Computed values

When the (101) surface of MnIrSi (space group Pnma) (ending in MnSi over Mn) is calculated with r2SCAN, the isotropic surface stress f (tensile positive) is 0.4 N/m.
We ran r2SCAN on the inverse Heusler Fe2NiSi(111) surface (a half-occupied layer of Ni termination above Si) and found that its WF is 4.55 eV.
When the point defect V_{Sc} in KScO2 (space group R-3m, No. 166) is calculated with HSE06, the triple acceptor level (-2/-3) above E_v is 1.75 eV and the triple acceptor level (-2/-3) below E_c is 3.61 eV.
When interstitial Lu in Lu3B5O12 (space group Pmna) (in the growth that favours it most) is calculated with r2SCAN with HSE06 band edges, the formation energy in the +3 charge state with the Fermi level at the valence band maximum is -6.07 eV, the formation energy in the +2 charge state with the Fermi level at the valence band maximum is -1.39 eV, the formation energy in the +1 charge state with the Fermi level at the valence band maximum is 3.95 eV, the formation energy in the 0 charge state with the Fermi level at the valence band maximum is 9.74 eV, the formation energy in the -1 charge state with the Fermi level at the valence band maximum is 16.48 eV and the formation energy in the -2 charge state with the Fermi level at the valence band maximum is 23.61 eV.
We ran r2SCAN+rVV10 with HSE06 band edges on the point defect Mg_{Y} in Ba2YAlSe5 (space group P-1, No. 2) and found that its ZPL of the conduction-band-to-defect transition (initial charge state 0) is 2.01 eV, its Franck–Condon shift for electron capture at charge 0 is 0.80 eV, its average phonon energy for electron capture in charge state 0 is 21 meV, its lower limit on the Huang–Rhys factor for electron capture by a center of charge 0 is 38.3, its classical CC-diagram barrier to nonradiative electron trapping by a defect of charge 0 is 0.45 eV and its photoluminescence peak energy for radiative recombination of a conduction-band electron with the defect in charge state 0 is 1.21 eV.
We ran r2SCAN on the Ti3B2(100) surface (space group P4/mbm, No. 127) (Ti termination above B) and found that its sphere-integrated magnetisation of the outermost titanium atoms is 0.00 μ_B.
We ran r2SCAN with HSE06 band edges on the point defect Ta_{Sc} in wolframite-type scandium tantalate and found that its zero-phonon line (ZPL) for hole capture at q = +1 is 4.55 eV, its reorganisation energy λ for hole capture by a centre of charge +1 is 0.71 eV, its mean phonon energy of the q → q + 1 hole-capture transition with q = +1 is 89 meV, its lower bound on the Huang–Rhys factor S for hole capture in charge state +1 is 8.0, its crossing-point barrier for nonradiative multiphonon hole capture by the center in charge state +1 is 5.17 eV and its photoluminescence peak energy for radiative recombination of a valence-band hole with the defect in charge state +1 is 3.84 eV.
When a random alloy of Sc1.25Lu0.75O3 (space group Ia-3) is calculated with r2SCAN, the mean first-shell distance R for Sc–O pairs is 2.14 Å and the mean first-shell distance R for Lu–O pairs is 2.21 Å.